Task: estimate the DFT (LDA) result for ScYAl2O6 (I-42m).
Answer: cell volume per atom 9 Å³/atom